According to optB86b-vdW on r2SCAN geometries, dissolved Mo in HfC [Fm-3m] (rich limits set by the pure elements or spontaneous vacancies, ignoring other compounds) (remark: the same calculation in r2SCAN missed its lab check; this route is in doubt) has an equilibrium activation energy of diffusion by Hf vacancies, from its most stable site (Hf-rich) of 13.34 eV and an equilibrium activation energy of diffusion by Hf vacancies, from its most stable site (C-rich) of 11.92 eV.

At the r2SCAN level, dissolved Rh in HfN [Fm-3m] (rich limits set by the pure elements or spontaneous vacancies, ignoring other compounds) (remark: this method missed its lab check) shows an equilibrium activation energy of diffusion by Hf vacancies, from its most stable site (Hf-rich) of 3.98 eV, an equilibrium activation energy of diffusion by N vacancies, from its most stable site (Hf-rich) of 3.25 eV, an equilibrium activation energy of diffusion by Hf vacancies, from its most stable site (N-rich) of 2.88 eV and an equilibrium activation energy of diffusion by N vacancies, from its most stable site (N-rich) of 5.70 eV.

At the PBEsol on r2SCAN geometries level, solute Ti atoms in hafnium diboride [P6/mmm, #191] (chemical potentials bounded by the elemental phases or spontaneous vacancy formation, competing compounds not considered) (remark: the same calculation in r2SCAN missed its lab check; may not be converged with the cell's size; this route is in doubt) shows an equilibrium activation energy of diffusion by Hf vacancies, from its most stable site (Hf-rich) of 11.51 eV and an equilibrium activation energy of diffusion by Hf vacancies, from its most stable site (B-rich) of 8.28 eV.